Within vdW-DF3-opt1, molybdenum-site tungsten in Ti2MoSi2 in P4/mbm (1 in 6) is found to have a density of states within about 0.4 eV of the Fermi level of 0.507 states/eV per atom.
Within hybrid DFT (HSE06), magnesium-site indium in antiperovskite MgCo3C (12.5% In) (remark: doubtful: the cells may be in different spin or electronic states, so their differences needn't come from the stated change) is found to have a density of states within about 0.4 eV of the Fermi level of 0.378 states/eV per atom, a spin polarisation near the Fermi level of -34.86 %, a net spin moment of the cell of 37.21 μB and a largest spin moment on one atom of 1.724 μB.